Calculated properties

PdAlF6 (C2/m) by LDA (remark: doubtful: it includes the strain energy of another functional's geometry) → enthalpy of formation -2.5 eV/atom
Li3CsBr4 (Pm-3m, #221) by r²SCAN → effective mass of electrons 0.40 m₀
VHf3CN2 (I4mm, #107) by SG4 → density of states within about 0.2 eV of the Fermi energy 0.472 states/eV per atom
Co4TiSc (F-43m, #216) by GGA-PBEsol → density of states within about 0.2 eV of the Fermi energy 1.099 states/eV per atom, VRH shear modulus G 97.01 GPa, Hill Young's modulus E_H 251.2 GPa, C11 301.4 GPa, C12 155.6 GPa, C44 117.4 GPa